Calculated properties

Task: estimate the optB86b-vdW result for Bi2Sb2S2Te3Se [No. 8] (remark: doubtful: it includes the strain energy of another functional's geometry).
Answer: energy of mixing from BiSbSTe2 and BiSbSSe2 in the Cm structure 14.04 meV/atom